DFT results

RhTiAs [Pnma, orthorhombic] / r2SCAN-L (remark: doubtful: the average over energy may be far from the value at the Fermi level itself, and can even change the other way) / density of states N(E) averaged over approximately E<sub>F</sub> ± 0.4 eV 0.465 states/eV per atom
yttrium hexaboride (YB<sub>6</sub>) [Pm-3m, cubic], Ru<sub>Y</sub> defect, 1 in every 8 substituted / HISS (remark: doubtful) / density of states N(E) averaged over approximately E<sub>F</sub> ± 0.4 eV 0.079 states/eV per atom
La2Ir4ZnGe3 [P-4m2], neutral Ge-on-Ir antisite (site 1 of 3), 30-atom cell / r2SCAN+rVV10 / density of states N(E) averaged over approximately E<sub>F</sub> ± 0.4 eV 0.533 states/eV per atom
Zr5MnSb3 [P63/mcm] / hybrid DFT (HSE06) / density of states N(E) averaged over approximately E<sub>F</sub> ± 0.4 eV 0.517 states/eV per atom / spin polarisation near the Fermi level -3.98 % / maximum spin magnetic moment on a single atom 4.257 Bohr magnetons
Ni<sub>7</sub>Pt<sub>3</sub>Fe<sub>4</sub> [P4/mmm, tetragonal], Co<sub>Fe</sub> defect (site 2 of 2), 25% Co doping / optB86b-vdW / density of states N(E) averaged over approximately E<sub>F</sub> ± 0.4 eV 1.228 states/eV per atom / spin polarisation near the Fermi level -45.64 % / total magnetization of the cell 14.7 Bohr magnetons / maximum spin magnetic moment on a single atom 2.648 Bohr magnetons
NbTiCAs [P-3m1, trigonal], B<sub>C</sub> defect (next to 6 Nb), 1 in every 8 substituted / HISS / density of states N(E) averaged over approximately E<sub>F</sub> ± 0.4 eV 0.191 states/eV per atom
WMo3 [P2/m], Ta substituting for W, 1 in 8 / DFT (PBEsol) / density of states N(E) averaged over approximately E<sub>F</sub> ± 0.4 eV 0.600 states/eV per atom
Al<sub>3</sub>CoIr<sub>2</sub> [P4/mmm, tetragonal], neutral V<sub>Ir</sub> defect, 24-site supercell / DFT (PBEsol) / density of states N(E) averaged over approximately E<sub>F</sub> ± 0.4 eV 0.340 states/eV per atom / spin polarisation near the Fermi level 8.05 % / total magnetization of the cell 1.587 Bohr magnetons / maximum spin magnetic moment on a single atom 0.428 Bohr magnetons
AlCuAg<sub>2</sub>Se<sub>4</sub> [I-4, tetragonal], neutral O<sub>i</sub> defect, 32-site supercell / DFT (r2SCAN) / density of states N(E) averaged over approximately E<sub>F</sub> ± 0.4 eV 0.618 states/eV per atom
Mg2Ga [P-62c], Sn substituting for Mg (13-fold site), 2.78% Sn / DFT (PBEsol) / density of states N(E) averaged over approximately E<sub>F</sub> ± 0.4 eV 0.356 states/eV per atom
Y2VIr3 [R-3m], W substituting for V, 1 in 4 / vdW-DF3-opt2 / density of states N(E) averaged over approximately E<sub>F</sub> ± 0.4 eV 0.584 states/eV per atom
tantalum disulfide (TaS<sub>2</sub>) [R-3m, rhombohedral], Ni<sub>Ta</sub> defect, 1 in every 8 substituted / r2SCAN+D3(BJ) / density of states N(E) averaged over approximately E<sub>F</sub> ± 0.4 eV 0.372 states/eV per atom / spin polarisation near the Fermi level 7.09 % / total magnetization of the cell 2.026 Bohr magnetons / maximum spin magnetic moment on a single atom 1.335 Bohr magnetons
WPt8 [I4/mmm] / hybrid DFT (HSE06) / density of states N(E) averaged over approximately E<sub>F</sub> ± 0.4 eV 0.629 states/eV per atom
LaIr2B2N [I4/mmm], Pb substituting for Ir, 1 in 10 / DFT-LDA / density of states N(E) averaged over approximately E<sub>F</sub> ± 0.4 eV 0.320 states/eV per atom
CuCaSb [P6<sub>3</sub>/mmc, hexagonal], Bi<sub>Ca</sub> defect, 1 in every 8 substituted / DFT (PBEsol) / density of states N(E) averaged over approximately E<sub>F</sub> ± 0.4 eV 0.254 states/eV per atom
PtSc<sub>6</sub>Se<sub>2</sub> [P-62m, hexagonal], neutral Se<sub>i</sub> defect, 27-site supercell / DFT (PBEsol) / density of states N(E) averaged over approximately E<sub>F</sub> ± 0.4 eV 0.867 states/eV per atom